DFT results

Zr2VN3 (C2/m); DFT (LDA); magnetic moment 0.2 μB/atom
GaHf2Nb2 (No. 139); DFT-PBEsol; formation energy -0.2 eV/atom
ordered Cd0.75Hg0.25Pt (No. 139); r2SCAN+SOC; volume 17 Å³/atom
BaGe2NiSn (No. 107); MACE-MPA-0 (machine-learned potential); formation energy -0.4 eV/atom
tin monoselenide (No. 42), under 4 GPa pressure; r2SCAN+rVV10 (remark: without LO-TO splitting); highest zone-center phonon 167 cm-1
S7SeSn3Ti (No. 160); PET-OMat-S (machine-learned potential); lowest optical phonon at the zone centre (negative if imaginary) 31.23 cm⁻¹
BiCuTe (No. 31); SevenNet-0 (machine-learned potential) (remark: doubtful: it relaxed to a cell whose proportions differ from the given one's by over 8%); shear modulus (Hill average) 8.69 GPa; Young's modulus (Hill average) 24.54 GPa; Poisson's ratio (Hill average) 0.412; longitudinal speed of sound in a polycrystal 2.593 km/s; transverse speed of sound in a polycrystal 1.002 km/s; elastic Debye temperature 114.8 K
Cl3IPt (No. 12); rVV10; electron effective mass 0.51 m_e
CuNiPtSc (No. 47); SevenNet-0 (machine-learned potential); formation energy -0.6 eV/atom
As2BaCaLi2 (No. 164); DFT-HSE06; formation energy -1.2 eV/atom
Al4BAs3Sb2 (R3m); DFT-PBEsol; volume 23 Å³/atom
ordered ScTe0.5Se0.5 (No. 187); DFT-r2SCAN; resistivity at 300 K 52 μΩ cm
Cd2MgS3 (No. 71); DFT (LDA); calculated smallest direct gap 0.441 eV
Ag3Al2TaTi4 (No. 99), using the Ti4TaRu3Al2 cell parameters; DFT-r2SCAN; magnetic moment 0.2 μB/atom
Au2PdZn2 (No. 166), under biaxial strain of -0.5% in the (0001) plane; r2SCAN+D3(BJ); volume 15 Å³/atom
CdMgSSe (No. 25), under biaxial strain of -1.5% in the (001) plane; DFT-PBEsol; energy relative to the unstrained cell 4.291 meV/atom; mean in-plane stress, positive in tension -2.197 GPa